DFT results

Calculations on the reaction MoH2Cp2* + O* → MoH2(Cp)* + cyclo[CH(O)CHCHCHCH]* on Mo(110) precovered with 6.8 O per nm² (1.75 nm² cell) with rev-vdW-DF2 (remark: the saddle has no imaginary mode on a rigid slab; the barrier may be too low, as DFT didn't follow the whole path; DFT didn't follow the whole path) yield a TS Mo···C distance (bond cleavage) of 2.55 angstrom, a C–O distance in the transition state, forming bond of 1.45 angstrom, a Bader charge on the adsorbate in the transition state (net) of -1.72 e and a zero-point energy correction to the forward activation energy of -0.03 eV.